Relaxed structures from a DFT study of one Ne atom in amorphous Al3O3N

They can include metastable forms, forms that only their symmetry keeps from distorting, and reference structures, such as a clean host or a free molecule. Many lattices were held, and may come from another functional. Learned potentials proposed many of the starting structures, and made any amorphous part.

A cell of the film with one added Ne (48 Al, 16 N, 1 Ne and 48 O atoms), relaxed in r2SCAN+rVV10:
113
Lattice="10.7766 0.1565 -0.1228 0.1554 10.5228 -0.1041 -0.1265 -0.1055 10.3936" pbc="T T T"
O 0.737 7.314 -0.034
Al 1.247 9.191 -0.037
O 10.653 2.156 0.23
N 9.773 4.847 0.536
O 1.847 0.249 0.556
N 5.899 1.489 0.725
Al 3.397 4.587 0.674
Al 10.303 6.609 0.775
Al 7.674 0.838 0.947
N 2.158 3.199 0.951
O 8.959 7.68 1.038
Al 7.246 8.291 1.036
Al 0.406 3.582 1.077
O 4.78 9.245 1.146
O 10.392 10.107 1.109
Al 5.694 3.291 1.367
N 3.196 6.334 1.471
Al 10.362 1.254 1.772
O 8.689 2.002 1.828
Al 4.597 7.521 1.801
O 1.898 8.71 1.831
O 7.081 4.14 1.937
Al 5.054 0.35 1.974
Al 8.863 3.946 2.028
N 7.749 9.86 1.965
N 6.384 7.077 2.138
Al 9.454 9.044 2.064
Al 2.316 10.354 2.244
O 3.505 1.048 2.372
O 4.347 3.725 2.379
O 0.339 6.335 2.464
Al 2.935 2.714 2.626
O 10.53 3.472 2.636
Al 1.907 7.129 2.569
Al 6.94 5.549 3.001
O 0.84 0.842 3.083
O 8.721 5.392 3.243
O 4.46 8.138 3.504
O 5.857 0.777 3.63
O 9.736 8.246 3.625
Al 7.434 10.264 3.701
Al 10.019 6.458 3.831
Al 6.084 7.662 3.912
Ne 7.834 3.1 4.057
O 2.767 10.051 4.131
N 2.116 2.837 4.293
O 2.091 7.358 4.327
Al 0.388 3.529 4.416
O 8.808 0.099 4.643
Al 1.757 0.965 4.717
N 6.207 5.973 4.689
O 0.459 5.264 4.799
Al 3.359 8.559 4.8
N 7.071 8.85 4.841
Al 8.985 8.808 5.151
Al 5.635 1.3 5.327
O 3.401 5.162 5.513
Al 1.88 6.069 5.511
O 9.135 6.849 5.629
O 4.946 2.869 5.731
N 10.156 2.978 5.732
Al 9.051 1.396 5.828
Al 3.197 3.361 5.777
O 0.486 0.644 5.92
Al 7.528 6.108 5.949
O 7.246 1.837 5.964
Al 4.858 6.014 6.102
O 5.012 10.514 6.089
N 4.218 7.83 6.341
O 2.714 1.607 6.402
O 7.714 4.452 6.537
Al 5.99 8.941 6.468
O 10.161 8.94 6.513
Al 0.996 2.225 6.873
Al 6.333 3.23 6.914
O 1.809 3.833 7.006
Al 9.363 4.016 6.959
O 6.684 7.201 7.089
N 1.402 6.777 7.155
Al 10.239 7.138 7.223
O 2.318 9.723 7.155
Al 0.553 10.094 7.232
O 7.411 9.736 7.385
Al 3.548 0.397 7.51
O 9.411 0.716 7.45
O 5.331 4.807 7.458
Al 2.746 8.048 7.618
N 10.151 5.353 7.952
Al 1.263 5.13 8.083
Al 9.094 9.612 8.165
O 6.016 1.931 8.271
O 9.045 7.818 8.435
O 0.698 1.709 8.536
O 8.87 3.148 8.534
O 4.895 10.009 8.494
Al 7.354 7.424 8.729
Al 6.476 0.029 8.854
O 3.3 1.559 9.033
Al 9.682 1.623 9.026
O 0.064 9.667 8.953
Al 5.539 5.287 9.183
Al 8.913 4.784 9.276
O 7.35 5.672 9.281
N 2.794 8.363 9.436
Al 4.852 2.197 9.547
O 2.282 5.15 9.521
O 8.191 0.518 9.648
O 4.853 6.802 9.69
Al 4.688 8.646 9.705
N 6.665 8.763 9.767
Al 1.791 1.639 10.037
N 4.866 3.918 10.205
Al 2.386 6.787 10.194

A cell of the film with one added Ne (48 Al, 16 N, 1 Ne and 48 O atoms), relaxed in r2SCAN+rVV10:
113
Lattice="10.7766 0.1565 -0.1228 0.1554 10.5228 -0.1041 -0.1265 -0.1055 10.3936" pbc="T T T"
O 0.723 7.297 -0.048
Al 1.225 9.18 -0.044
O 10.613 2.137 0.22
O 1.844 0.235 0.531
N 9.733 4.831 0.548
N 5.889 1.46 0.733
Al 3.38 4.566 0.686
Al 10.296 6.587 0.779
N 2.127 3.181 0.922
Al 7.675 0.803 0.965
O 8.957 7.665 1.026
Al 7.241 8.252 1.043
Al 0.37 3.561 1.054
O 10.382 10.086 1.099
O 4.786 9.212 1.155
Al 5.655 3.247 1.448
N 3.155 6.297 1.478
Al 4.634 7.417 1.714
Al 10.365 1.228 1.766
O 1.875 8.698 1.809
O 8.69 1.947 1.9
Al 5.044 0.319 1.968
N 7.738 9.824 1.97
Al 8.846 3.884 2.119
Al 9.446 9.024 2.058
O 7.041 3.982 2.193
N 6.418 7.004 2.153
Al 2.323 10.333 2.223
O 3.497 1.037 2.344
O 4.279 3.719 2.39
O 0.322 6.333 2.469
Al 2.885 2.688 2.606
O 10.542 3.453 2.629
Al 1.9 7.123 2.564
O 0.861 0.83 3.062
Al 6.936 5.491 3.098
O 8.725 5.335 3.31
O 4.447 8.072 3.449
O 5.842 0.772 3.614
O 9.724 8.239 3.622
Al 7.423 10.264 3.698
Al 10.011 6.454 3.84
Al 6.073 7.648 3.898
O 2.794 10.046 4.114
N 2.111 2.834 4.285
O 2.073 7.369 4.318
Al 0.395 3.536 4.401
O 8.794 0.099 4.645
Al 1.775 0.959 4.705
N 6.193 5.985 4.737
O 0.461 5.269 4.8
Al 3.374 8.537 4.753
N 7.058 8.845 4.832
Al 8.982 8.819 5.146
Al 5.64 1.358 5.292
O 3.396 5.181 5.519
Al 1.875 6.085 5.503
O 9.132 6.869 5.636
O 4.94 2.916 5.731
N 10.16 2.994 5.697
Al 9.039 1.438 5.785
O 7.263 1.955 5.844
Al 3.189 3.377 5.764
O 0.499 0.653 5.898
Al 7.52 6.151 5.981
Al 4.844 6.037 6.123
O 4.892 0.047 6.195
N 4.217 7.86 6.324
O 2.725 1.621 6.388
Al 5.99 8.973 6.457
O 10.171 8.961 6.5
O 7.721 4.502 6.577
Al 0.999 2.229 6.851
Al 6.332 3.286 6.895
Al 9.393 4.059 6.915
O 1.8 3.84 6.995
N 1.412 6.8 7.142
O 6.673 7.241 7.115
Al 10.257 7.169 7.214
O 2.325 9.757 7.173
Al 0.56 10.126 7.225
O 9.402 0.737 7.415
O 7.412 9.766 7.375
Al 3.568 0.422 7.5
O 5.313 4.862 7.508
Al 2.745 8.076 7.601
N 10.169 5.394 7.933
Al 1.277 5.15 8.069
Al 9.097 9.635 8.134
O 6.031 1.974 8.248
O 9.06 7.846 8.422
O 0.725 1.672 8.512
O 8.996 3.17 8.459
O 4.901 10.014 8.494
Al 7.385 7.443 8.733
Al 6.482 0.024 8.865
O 0.054 9.686 8.942
O 3.326 1.578 9.024
Al 9.707 1.618 8.994
Al 8.95 4.803 9.245
Al 5.54 5.313 9.25
O 7.364 5.691 9.28
N 2.809 8.335 9.424
Al 4.874 2.214 9.55
O 2.307 5.147 9.496
O 8.185 0.536 9.646
Al 4.688 8.659 9.725
N 6.667 8.761 9.771
O 4.874 6.799 9.924
Al 1.812 1.625 10.014
Ne 7.447 3.142 10.2
Al 2.372 6.772 10.2
N 4.884 3.919 10.263

A cell of the film with one added Ne (48 Al, 16 N, 1 Ne and 48 O atoms), relaxed in r2SCAN+rVV10:
113
Lattice="10.7766 0.1565 -0.1228 0.1554 10.5228 -0.1041 -0.1265 -0.1055 10.3936" pbc="T T T"
Al 1.312 9.257 0.113
O 10.625 2.124 0.263
O 0.939 7.254 0.489
O 1.891 0.321 0.609
N 9.705 4.8 0.58
N 5.893 1.474 0.703
Al 3.413 4.579 0.726
Al 10.293 6.515 0.903
Al 7.661 0.826 0.953
N 2.129 3.223 0.96
O 8.982 7.656 0.995
Al 7.247 8.249 1.017
Al 0.364 3.552 1.094
O 4.795 9.24 1.139
O 10.484 10.054 1.166
Al 5.675 3.256 1.386
N 3.281 6.322 1.497
Al 10.374 1.227 1.814
O 8.681 1.936 1.899
Al 4.597 7.552 1.88
O 2.079 8.787 1.89
N 7.768 9.825 1.94
Al 5.051 0.342 1.962
Al 9.458 9.008 2.049
Al 8.833 3.867 2.118
O 7.048 4.008 2.101
N 6.4 7.038 2.142
Al 2.361 10.419 2.323
O 3.54 1.09 2.412
O 4.316 3.738 2.362
Al 1.817 7.124 2.389
Al 2.908 2.735 2.642
O 0.3 6.193 2.586
O 10.518 3.428 2.663
O 0.854 0.857 3.128
Al 6.902 5.492 3.05
O 8.685 5.314 3.319
O 4.548 8.226 3.531
O 5.874 0.764 3.592
O 9.726 8.209 3.612
Al 7.459 10.274 3.674
Al 9.98 6.408 3.894
Al 6.145 7.667 3.914
O 2.119 7.332 4.191
O 2.788 10.087 4.183
N 2.109 2.858 4.307
Al 0.38 3.531 4.432
O 8.841 0.109 4.608
N 6.187 5.982 4.702
Al 3.336 8.538 4.741
Al 1.769 0.988 4.769
N 7.107 8.872 4.841
O 0.432 5.244 4.871
Al 9.013 8.845 5.129
Al 5.638 1.324 5.274
Al 1.91 6.075 5.402
O 3.424 5.167 5.481
O 9.105 6.843 5.606
O 4.936 2.877 5.702
N 10.151 2.999 5.743
Al 9.056 1.431 5.781
O 7.265 1.925 5.819
Al 3.2 3.381 5.777
O 0.471 0.67 5.939
Al 7.501 6.101 5.957
Al 4.845 6.053 6.114
O 4.871 0.039 6.194
N 4.186 7.87 6.315
O 2.707 1.614 6.398
Al 5.965 8.975 6.431
O 10.18 8.95 6.509
O 7.716 4.469 6.578
Al 0.994 2.247 6.886
Al 6.324 3.25 6.869
O 1.838 3.824 7.017
Al 9.364 4.008 6.994
N 1.431 6.756 7.029
Al 10.201 7.1 7.101
O 6.601 7.19 7.061
O 2.281 9.759 7.2
Al 0.524 10.149 7.271
O 9.36 0.733 7.416
O 5.304 4.8 7.444
O 7.351 9.769 7.377
Al 3.537 0.415 7.505
Al 2.72 8.062 7.579
Al 1.293 5.152 8.033
N 10.154 5.372 7.966
Al 9.03 9.633 8.132
O 6.024 1.956 8.233
O 8.93 7.828 8.292
O 0.7 1.723 8.543
O 4.859 10.035 8.515
O 8.903 3.133 8.563
Al 7.294 7.411 8.688
Al 6.438 0.033 8.866
Ne 0.319 7.598 8.874
O 10.751 9.991 8.913
O 3.303 1.602 9.022
Al 9.704 1.556 9.041
Al 5.498 5.278 9.164
Al 8.89 4.778 9.297
O 7.308 5.674 9.279
N 2.725 8.393 9.433
Al 4.866 2.221 9.519
O 2.268 5.181 9.506
O 4.704 6.78 9.598
O 8.143 0.5 9.653
Al 4.649 8.657 9.701
N 6.615 8.714 9.756
Al 1.806 1.675 10.037
N 4.879 3.92 10.225
Al 2.577 6.774 10.201

A cell of the film with one added Ne (48 Al, 16 N, 1 Ne and 48 O atoms), relaxed in r2SCAN+rVV10:
113
Lattice="10.7766 0.1565 -0.1228 0.1554 10.5228 -0.1041 -0.1265 -0.1055 10.3936" pbc="T T T"
O 0.757 7.281 -0.055
O 10.565 2.128 0.267
O 1.843 0.213 0.492
N 9.741 4.833 0.554
N 5.867 1.48 0.748
Al 3.401 4.533 0.701
Al 10.323 6.588 0.797
N 2.126 3.162 0.916
Al 7.648 0.895 1.014
Al 0.373 3.551 1.042
Al 7.252 8.244 1.046
O 4.815 9.2 1.117
O 8.971 7.618 1.163
Al 5.665 3.253 1.419
O 10.414 10.19 1.388
N 3.186 6.276 1.471
Al 4.641 7.426 1.704
O 1.935 8.678 1.767
Al 10.335 1.343 1.906
Al 5.037 0.305 1.961
O 8.636 2.011 1.99
N 7.718 9.84 1.958
Al 8.839 3.903 2.097
O 7.043 4.044 2.092
N 6.415 7.012 2.146
Al 9.437 9.046 2.144
Al 2.264 10.336 2.208
O 3.485 1 2.337
O 4.274 3.693 2.362
O 0.367 6.29 2.471
Al 1.929 7.111 2.546
Al 2.877 2.655 2.605
O 10.544 3.427 2.63
O 0.938 0.941 3.086
Al 6.944 5.502 3.066
O 8.73 5.318 3.307
O 4.457 8.095 3.433
O 5.836 0.772 3.614
O 9.77 8.203 3.647
Al 7.414 10.266 3.693
Al 10.034 6.42 3.826
Al 6.072 7.643 3.889
O 2.764 10.025 4.118
N 2.147 2.857 4.305
O 2.096 7.344 4.303
Al 0.41 3.512 4.414
O 8.804 0.081 4.633
Al 1.83 0.976 4.724
N 6.201 5.973 4.71
Al 3.378 8.53 4.74
O 0.473 5.245 4.806
N 7.07 8.833 4.823
Al 8.982 8.789 5.112
Al 5.658 1.356 5.291
O 3.428 5.174 5.524
Al 1.903 6.056 5.483
O 9.148 6.824 5.612
O 4.963 2.91 5.728
N 10.166 2.973 5.72
Al 9.054 1.411 5.795
O 7.283 1.931 5.848
Al 3.218 3.377 5.775
O 0.528 0.655 5.903
Al 7.531 6.124 5.947
Al 4.877 6.032 6.121
O 4.92 0.036 6.184
N 4.234 7.847 6.3
O 2.749 1.607 6.397
O 10.208 8.943 6.426
Al 5.999 8.964 6.452
O 7.722 4.486 6.554
Al 1.01 2.223 6.877
Al 6.343 3.272 6.908
Al 9.369 4.013 6.942
O 1.833 3.82 6.996
N 1.431 6.763 7.126
Al 10.285 7.062 7.146
O 6.653 7.21 7.076
O 2.391 9.732 7.142
Al 0.641 10.089 7.18
O 9.417 0.711 7.442
O 7.464 9.738 7.369
Al 3.616 0.413 7.499
O 5.328 4.845 7.501
Al 2.778 8.04 7.567
N 10.194 5.319 7.945
Al 9.2 9.516 7.919
Al 1.298 5.111 8.073
O 6.019 1.96 8.226
O 9.049 7.742 8.254
O 0.684 1.716 8.548
O 8.861 3.165 8.504
O 4.961 9.999 8.478
Al 7.381 7.405 8.686
O 0.164 9.571 8.842
Al 6.554 0.029 8.866
O 3.334 1.548 9.023
Al 9.62 1.64 9.041
Al 5.553 5.286 9.242
Al 8.928 4.782 9.27
O 7.365 5.678 9.276
N 2.862 8.292 9.386
Al 4.89 2.194 9.546
O 2.331 5.112 9.492
O 8.094 0.742 9.705
Al 4.745 8.634 9.7
N 6.699 8.714 9.748
O 4.878 6.772 9.9
Al 1.812 1.619 10.007
Ne 9.16 9.176 10.04
N 4.894 3.901 10.239
Al 2.424 6.728 10.186
Al 1.267 9.027 10.237

A cell of the film with one added Ne (48 Al, 16 N, 1 Ne and 48 O atoms), relaxed in r2SCAN+rVV10:
113
Lattice="10.8304 -0.0225 -0.1457 -0.0193 10.6242 0.0151 -0.1452 0.0149 10.4436" pbc="T T T"
Al 6.619 0.951 -0.033
Al 8.269 7.063 0.024
O 9.397 3.273 0.079
Al 2.174 8.992 0.093
Al 9.061 10.237 0.121
Al 0.53 5.83 0.434
O 3.724 8.101 0.372
Al 1.38 1.093 0.501
O 7.485 5.354 0.52
O 9.311 8.497 0.487
O 6.775 2.62 0.635
O 1.064 7.468 0.605
O 5.396 10.511 0.679
Al 5.898 6.085 0.76
N 6.611 7.81 0.796
O 8.131 0.563 1.29
Al 3.833 0.737 1.38
N 4.315 5.571 1.519
Al 10.789 8.463 1.59
O 1.432 9.551 1.647
O 4.586 2.301 1.766
Al 9.789 3.616 1.833
O 0.116 5.027 1.963
O 2.14 1.484 2.077
Al 3.981 3.895 2.246
Al 6.462 2.717 2.472
Al 6.824 8.042 2.618
O 9.998 9.727 2.681
O 3.933 10.12 2.73
Al 8.502 0.01 2.876
O 10.7 2.563 2.945
O 10.711 7.261 2.914
N 8.257 3.547 2.988
O 2.406 4.099 3.038
Al 2.445 9.165 3.044
Al 4.084 6.51 3.103
O 7.955 6.744 3.135
Al 1.118 5.919 3.249
Al 1.614 2.55 3.387
O 5.45 3.923 3.352
N 2.482 7.331 3.361
N 7.059 9.63 3.492
O 5.446 7.519 3.553
O 6.246 1.421 3.756
Al 5.335 10.406 3.776
Al 7.922 5.095 3.991
Al 9.42 7.205 4.053
O 9.321 0.783 4.342
Al 9.338 2.595 4.323
O 1.555 9.942 4.372
Al 10.577 10.018 4.408
N 4.114 5.78 4.837
O 9.395 5.641 4.855
Al 5.154 4.311 5.054
O 1.14 5.715 5.067
N 9.308 8.7 5.088
O 2.107 2.143 5.192
O 6.677 5.331 5.233
Al 2.603 6.74 5.181
Al 7.623 9.418 5.238
Al 5.629 6.832 5.338
O 10.508 3.319 5.443
N 4.369 10.467 5.412
Al 6.529 1.735 5.508
O 7.909 2.836 5.633
Al 3.676 1.51 5.909
O 6.359 8.373 5.914
Al 2.4 9.815 6.019
Al 10.674 5.09 6.1
N 5.05 2.764 6.185
N 7.072 0.188 6.4
N 2.72 8.039 6.491
O 0.569 9.857 6.542
Al 0.921 2.614 6.568
Al 10.079 8.606 6.69
Al 5.525 9.757 6.765
Ne 3.257 4.97 7
O 5.258 6.551 7.121
N 10.673 6.957 7.224
O 2.897 0.611 7.282
Al 8.117 3.458 7.275
O 9.305 4.709 7.384
O 1.115 4.094 7.543
O 0.284 1.559 7.807
Al 4.044 7.635 7.806
O 9.402 9.753 7.844
Al 8.139 0.353 7.86
Al 1.476 7.634 7.88
O 8.654 2.039 8.227
Al 5.133 2.985 8.158
Al 6.264 5.851 8.348
Al 9.365 6.209 8.254
N 6.727 4.029 8.424
Al 0.244 10.498 8.39
N 4.777 9.245 8.45
O 7.729 6.855 8.644
O 2.765 6.845 8.737
Al 3.842 0.302 8.813
O 3.605 3.379 8.838
O 5.354 1.364 8.877
O 1.247 9.083 8.894
Al 1.97 3.805 9.108
Al 10.185 2.18 9.282
O 7.521 10.52 9.454
O 5.036 6.13 9.592
N 10.469 0.459 10.004
O 9.668 6.051 9.962
O 0.973 2.707 10.08
Al 7.559 3.803 10.163
N 2.742 0.23 10.279
O 1.881 5.141 10.279
Al 3.308 6.3 10.361
Al 5.165 8.894 10.37

A cell of the film with one added Ne (48 Al, 16 N, 1 Ne and 48 O atoms), relaxed in r2SCAN+rVV10:
113
Lattice="10.8304 -0.0225 -0.1457 -0.0193 10.6242 0.0151 -0.1452 0.0149 10.4436" pbc="T T T"
Al 6.608 0.955 -0.034
O 9.41 3.269 0.082
Al 8.266 7.057 0.087
Al 2.167 9.001 0.096
Al 9.068 10.256 0.111
O 3.712 8.096 0.351
Al 1.4 1.146 0.456
Al 0.542 5.831 0.464
O 9.31 8.513 0.482
O 6.775 2.618 0.64
O 7.474 5.335 0.576
O 1.06 7.477 0.595
O 5.39 10.499 0.664
Al 5.889 6.077 0.798
N 6.601 7.804 0.828
O 8.123 0.561 1.285
Al 3.829 0.717 1.372
N 4.295 5.552 1.527
Al 10.788 8.478 1.581
O 4.585 2.279 1.744
O 1.442 9.541 1.659
Al 9.787 3.611 1.84
O 2.134 1.501 2.05
O 0.123 5.017 1.984
Al 3.961 3.864 2.224
Al 6.453 2.717 2.473
Al 6.797 8.027 2.643
O 9.991 9.736 2.671
O 3.931 10.108 2.727
Al 8.484 0.003 2.87
O 10.695 2.555 2.95
O 10.714 7.271 2.897
N 8.247 3.536 2.985
O 2.404 4.092 3.043
Al 4.056 6.44 3.142
O 7.961 6.75 3.138
Al 2.448 9.142 3.051
Al 1.108 5.925 3.26
Al 1.609 2.544 3.38
O 5.4 3.896 3.354
N 2.485 7.311 3.386
N 7.037 9.623 3.491
O 5.437 7.433 3.562
O 6.25 1.42 3.758
Al 5.323 10.417 3.78
Al 7.918 5.089 3.971
Al 9.433 7.203 4.043
O 9.302 0.781 4.337
Al 9.335 2.593 4.327
O 1.549 9.931 4.366
Al 10.57 10.025 4.393
O 9.412 5.614 4.817
N 4.064 5.74 4.924
Al 5.121 4.281 5.064
O 1.11 5.735 5.064
N 9.311 8.706 5.084
O 2.115 2.135 5.174
O 6.638 5.298 5.177
Al 2.577 6.728 5.22
Al 7.604 9.414 5.234
Al 5.592 6.802 5.348
O 10.508 3.317 5.444
N 4.343 10.475 5.404
Al 6.544 1.737 5.508
O 7.919 2.841 5.644
Al 3.676 1.514 5.911
O 6.274 8.397 5.867
Al 2.401 9.821 6.012
Al 10.684 5.088 6.1
N 5.063 2.744 6.183
N 7.063 0.182 6.4
Ne 8.026 6.837 6.427
Al 0.951 2.634 6.543
N 2.721 8.049 6.5
O 0.578 9.875 6.541
Al 10.1 8.622 6.688
Al 5.497 9.767 6.753
O 5.289 6.527 7.142
O 2.9 0.624 7.29
Al 8.141 3.463 7.285
N 10.671 6.969 7.252
O 1.21 4.158 7.443
O 9.349 4.703 7.423
O 0.301 1.589 7.785
Al 4.054 7.613 7.798
O 9.413 9.767 7.84
Al 8.143 0.357 7.852
Al 1.485 7.627 7.895
Al 5.148 3.011 8.132
O 8.668 2.037 8.218
Al 9.389 6.206 8.318
N 6.753 4.031 8.434
Al 6.267 5.841 8.403
N 4.777 9.237 8.445
Al 0.262 10.519 8.375
O 3.648 3.564 8.73
O 2.78 6.794 8.706
Al 3.847 0.288 8.812
O 7.732 6.827 8.752
O 5.319 1.395 8.89
O 1.257 9.089 8.89
Al 2.002 3.887 9.035
Al 10.199 2.201 9.259
O 7.521 10.539 9.446
O 5.043 6.147 9.626
N 10.483 0.486 9.992
O 1.011 2.744 9.999
O 9.67 6.034 10.022
Al 7.567 3.803 10.182
N 2.74 0.234 10.27
O 1.877 5.151 10.283
Al 3.313 6.294 10.357
Al 5.166 8.875 10.368

A cell of the film with one added Ne (48 Al, 16 N, 1 Ne and 48 O atoms), relaxed in r2SCAN+rVV10:
113
Lattice="10.8304 -0.0225 -0.1457 -0.0193 10.6242 0.0151 -0.1452 0.0149 10.4436" pbc="T T T"
Al 6.677 0.949 -0.018
Al 8.254 7.069 0.029
O 9.374 3.287 0.069
Al 2.297 9.281 0.052
Al 9.131 10.221 0.098
Al 2.952 6.533 0.253
Al 1.393 1.266 0.407
O 3.707 8.258 0.425
O 9.416 8.463 0.429
O 7.34 5.386 0.462
Al 0.457 5.594 0.482
O 6.819 2.595 0.673
Al 5.765 6.226 0.677
O 5.401 10.571 0.686
O 1.233 7.142 0.812
N 6.64 7.875 0.841
O 8.187 0.519 1.279
Al 3.845 0.815 1.389
N 4.203 5.709 1.525
O 1.454 9.463 1.6
Al 0.013 8.39 1.732
O 4.556 2.38 1.797
Al 9.726 3.532 1.856
O 2.115 1.535 2.02
O 0.04 4.926 2.043
Al 3.952 3.989 2.265
Al 6.437 2.738 2.483
Al 6.831 8.012 2.663
O 10.025 9.662 2.672
O 3.911 10.176 2.719
O 10.671 2.47 2.926
O 10.704 7.204 2.918
Al 8.507 10.577 2.88
N 8.232 3.518 3.015
O 2.352 4.144 3.026
Al 2.452 9.173 3.052
Al 4.063 6.538 3.184
O 7.966 6.719 3.153
O 5.451 4.003 3.317
Al 1.134 5.899 3.252
Al 1.586 2.562 3.368
N 2.484 7.367 3.457
N 7.064 9.611 3.511
O 5.458 7.491 3.613
O 6.228 1.412 3.728
Al 5.334 10.388 3.767
Al 7.917 5.077 4.01
Al 9.432 7.175 4.078
O 9.319 0.735 4.34
Al 9.335 2.552 4.33
O 1.561 9.935 4.392
Al 10.585 9.983 4.395
O 9.366 5.631 4.909
N 4.073 5.728 4.891
O 2.136 2.145 5.142
Al 5.145 4.284 5.053
O 1.109 5.734 5.061
N 9.33 8.679 5.104
O 6.668 5.291 5.248
Al 2.588 6.713 5.276
Al 7.631 9.383 5.256
O 10.525 3.317 5.388
Al 5.615 6.792 5.378
N 4.364 10.398 5.398
Al 6.563 1.69 5.476
O 7.935 2.795 5.637
Al 3.68 1.468 5.878
O 6.393 8.314 5.949
Al 2.447 9.738 6.046
N 5.089 2.7 6.094
Al 10.688 5.083 6.1
N 7.052 0.148 6.398
Al 0.966 2.649 6.504
N 2.779 7.981 6.61
O 0.622 9.795 6.596
Al 10.093 8.589 6.713
Al 5.504 9.677 6.764
O 5.238 6.464 7.102
O 2.915 0.573 7.26
Al 8.111 3.461 7.264
N 10.697 6.962 7.273
O 1.14 4.204 7.392
O 9.337 4.674 7.425
O 0.284 1.588 7.722
O 9.42 9.777 7.835
Al 8.122 0.335 7.851
Al 1.498 7.65 7.945
Al 5.137 2.987 8.003
Al 4.119 7.475 8.058
O 8.624 2.028 8.212
O 3.484 3.329 8.342
Al 6.328 5.887 8.323
Al 9.406 6.192 8.281
Al 0.266 10.528 8.349
N 6.713 4.045 8.399
N 4.784 9.255 8.485
O 7.79 6.882 8.628
Al 3.904 0.351 8.774
O 5.38 1.435 8.876
Al 1.981 3.892 8.935
O 2.69 6.828 8.907
O 1.231 9.098 8.989
Al 10.155 2.207 9.211
O 5.115 6.486 9.471
O 7.547 10.499 9.46
O 0.949 2.784 9.912
N 10.504 0.516 9.968
O 9.649 6.014 10.006
N 2.783 0.408 10.24
Al 7.522 3.82 10.162
Ne 4.71 3.931 10.279
O 1.847 5.013 10.296
Al 5.204 8.938 10.373

A cell of the film with one added Ne (48 Al, 16 N, 1 Ne and 48 O atoms), relaxed in r2SCAN+rVV10:
113
Lattice="10.8304 -0.0225 -0.1457 -0.0193 10.6242 0.0151 -0.1452 0.0149 10.4436" pbc="T T T"
Al 6.588 0.978 -0.027
O 9.409 3.274 0.075
Al 8.282 7.018 0.065
Al 2.156 9 0.104
Al 9.076 10.294 0.126
O 3.706 8.091 0.357
Al 1.403 1.161 0.457
Al 0.558 5.829 0.469
O 9.299 8.522 0.459
O 6.772 2.631 0.648
O 7.488 5.322 0.588
O 1.056 7.478 0.612
O 5.397 10.497 0.678
Al 5.9 6.062 0.79
N 6.608 7.794 0.799
O 8.134 0.579 1.317
Al 3.826 0.723 1.377
N 4.305 5.551 1.531
Al 10.77 8.473 1.589
O 1.425 9.543 1.664
O 4.592 2.281 1.76
Al 9.784 3.618 1.835
O 0.126 5.021 1.987
O 2.141 1.504 2.05
Al 3.975 3.868 2.238
Al 6.472 2.725 2.481
Al 6.805 8.018 2.628
O 9.979 9.715 2.697
O 3.925 10.102 2.719
Al 8.484 -0.002 2.89
O 10.695 2.552 2.934
O 10.693 7.268 2.917
N 8.257 3.552 2.996
O 2.413 4.092 3.043
Al 2.439 9.143 3.048
Al 4.059 6.445 3.14
O 7.958 6.739 3.144
Al 1.102 5.94 3.258
Al 1.609 2.55 3.374
O 5.428 3.91 3.367
N 2.483 7.312 3.385
N 7.035 9.612 3.489
O 5.446 7.426 3.554
O 6.257 1.414 3.748
Al 5.324 10.412 3.763
Al 7.914 5.093 4.008
Al 9.411 7.208 4.073
Al 9.343 2.591 4.317
O 9.309 0.779 4.35
O 1.545 9.933 4.363
Al 10.567 10.017 4.421
O 9.371 5.65 4.891
N 4.071 5.742 4.921
Al 5.129 4.286 5.078
O 1.102 5.736 5.058
N 9.284 8.7 5.118
O 2.116 2.139 5.164
O 6.656 5.312 5.242
Al 2.577 6.721 5.218
Al 7.588 9.406 5.237
O 10.517 3.324 5.424
Al 5.605 6.804 5.356
N 4.337 10.47 5.384
Al 6.543 1.735 5.495
O 7.913 2.844 5.625
Al 3.67 1.508 5.893
O 6.272 8.388 5.864
Al 2.392 9.815 6.004
Al 10.683 5.09 6.097
N 5.058 2.735 6.171
N 7.052 0.19 6.401
Al 0.96 2.649 6.531
N 2.708 8.044 6.497
O 0.572 9.868 6.53
Al 10.082 8.625 6.714
Al 5.473 9.777 6.739
O 5.268 6.535 7.147
O 2.897 0.615 7.273
Al 8.137 3.467 7.263
N 10.662 6.972 7.256
O 1.213 4.175 7.432
O 9.376 4.665 7.414
Al 8.164 0.407 7.836
O 0.345 1.6 7.785
Al 4.037 7.621 7.794
O 9.441 9.823 7.842
Al 1.477 7.629 7.896
Al 5.135 2.98 8.119
Ne 7.276 8.705 8.106
O 8.719 2.064 8.176
Al 9.407 6.155 8.299
N 6.738 3.976 8.421
Al 6.234 5.772 8.368
N 4.738 9.246 8.443
Al 0.28 10.537 8.377
O 3.642 3.562 8.702
O 7.749 6.632 8.719
O 2.774 6.799 8.711
Al 3.822 0.281 8.806
O 5.289 1.384 8.902
O 1.255 9.093 8.892
Al 2.004 3.896 9.025
Al 10.214 2.218 9.251
O 7.578 0.039 9.443
O 5.044 6.105 9.622
N 10.495 0.507 9.996
O 1.018 2.763 10.003
O 9.698 6.038 10.014
Al 7.566 3.798 10.171
N 2.736 0.234 10.276
O 1.89 5.152 10.284
Al 3.324 6.288 10.356
Al 5.146 8.879 10.378
